ordered Sn0.4Ge0.6Se0.4Te0.4S0.2 [Cm] by PBEsol (remark: doubtful: the cell and its end members may not have kept one structure) => ΔE_mix vs. Cm Sn2Ge3Se2Te3 and Cm Sn2Ge3Se2S3 6.676 meV atom⁻¹